DFT results

CuAuAgIn intermetallic (I-4m2, No. 119), on the lattice of PdAuAgIn by MACE-MPA-0 (machine-learned potential) -> lowest optical-branch frequency at the BZ center (negative for an imaginary mode) 75.63 cm⁻¹
ordered RaFe2As0.5P1.5 (Amm2, No. 38) by PET-MAD-S 1.6 (machine-learned potential) -> lowest optical-branch frequency at the BZ center (negative for an imaginary mode) 63.91 cm⁻¹
YCuTe2 (P-3m1) by PET-MAD-S 1.6 (machine-learned potential) -> lowest optical-branch frequency at the BZ center (negative for an imaginary mode) -55.77 cm⁻¹
HfTe2 (P63mc), on the lattice of TiTe2 by r2SCAN+rVV10 -> lowest optical-branch frequency at the BZ center (negative for an imaginary mode) 23.24 cm⁻¹
AuPt intermetallic (P-6m2, No. 187) by DFT (r2SCAN) -> lowest optical-branch frequency at the BZ center (negative for an imaginary mode) 106.2 cm⁻¹
AsInO4 (Cmmm, No. 65) by SevenNet-0 (machine-learned potential) -> lowest optical-branch frequency at the BZ center (negative for an imaginary mode) 84.47 cm⁻¹
pyrochlore Lu2O7Sn2 by r2SCAN+D3(BJ)-ATM -> lowest optical-branch frequency at the BZ center (negative for an imaginary mode) 55.43 cm⁻¹, orientationally averaged electronic relative permittivity εr,∞ 4.056, orientationally averaged refractive index in the long-wavelength limit 2.014, double refraction (ne − no) 0.000
L12 NbRu3 (Pm-3m, No. 221), +2% uniaxial strain along [001], other dimensions held by hybrid DFT (HSE06) -> lowest optical-branch frequency at the BZ center (negative for an imaginary mode) 119.6 cm⁻¹
PtSeTe (C2/m, No. 12), +1.5% shear strain between [010] and [001] by rVV10 -> lowest optical-branch frequency at the BZ center (negative for an imaginary mode) 70.03 cm⁻¹
strontium magnesium platinum silicide (SrMgPt2Si2) (P-3m1, No. 164) by DFT-PBEsol -> lowest optical-branch frequency at the BZ center (negative for an imaginary mode) 73.47 cm⁻¹, phonon contribution to the basal-plane electrical resistivity at 300 K 11.22 uOhm cm, phonon-limited electrical resistivity ρc at 300 K 154.7 uOhm cm, e-ph coupling constant 0.458, electronic mean free path ℓ at 300 K 8.375 nm
sodium strontium cadmium chloride (Na2SrCdCl6) (Fm-3m, No. 225) by MACE-MPA-0 (machine-learned potential) -> lowest optical-branch frequency at the BZ center (negative for an imaginary mode) -106.8 cm⁻¹
ordered In0.75Ga0.25Se0.5S0.5 (Cm, No. 8), at 3 GPa by HSE06+D3(BJ) -> lowest optical-branch frequency at the BZ center (negative for an imaginary mode) 52.23 cm⁻¹